K2Mn3S4 (space group P2/c) (element: Mn) was studied in r2SCAN+U+V, where its average Hubbard interaction ⟨U⟩ by the linear-response (LR) method at the r2SCAN level equals 5.06 eV and its metal–ligand ⟨V⟩ (LR, r2SCAN) equals 0.18 eV.

Li4Fe3CrO8 (space group C2/m) was studied in r2SCAN+U+V, where its average Hubbard interaction ⟨U⟩ by the linear-response (LR) method at the r2SCAN level equals 4.72 eV and its metal–ligand ⟨V⟩ (LR, r2SCAN) equals 0.77 eV.

Within r2SCAN+U+V, LiCr2F6 (space group P1) (element: Cr) is found to have an average Hubbard interaction ⟨U⟩ by the linear-response (LR) method at the r2SCAN level of 5.74 eV and a metal–ligand ⟨V⟩ (LR, r2SCAN) of 1.18 eV.

CoFeF6 (space group P2/m) (element: Co) was studied in r2SCAN+U+V, where its average Hubbard interaction ⟨U⟩ by the linear-response (LR) method at the r2SCAN level equals 6.09 eV and its metal–ligand ⟨V⟩ (LR, r2SCAN) equals 1.54 eV.

RbPdCrF6 (space group F-43m) (element: Cr) was studied in r2SCAN+U+V, where its average Hubbard interaction ⟨U⟩ by the linear-response (LR) method at the r2SCAN level equals 5.74 eV and its metal–ligand ⟨V⟩ (LR, r2SCAN) equals 1.64 eV.

NiCoF6 (space group P21/c) (element: Ni) was studied in r2SCAN+U+V, where its average Hubbard interaction ⟨U⟩ by the linear-response (LR) method at the r2SCAN level equals 7.94 eV and its metal–ligand ⟨V⟩ (LR, r2SCAN) equals 1.31 eV.